Computed values

formula; system; method; remark; EA (bulk band edge, mean of both faces) [eV]
a free-standing (-111) film of 5 cation layers cut from monoclinic (P21/c) HfO2; with 4 × (O replaced by 2 F) on each face per 44 Å² cell; r2SCAN+rVV10; "not checked against measurements; the k-mesh can miss a band edge"; 5.41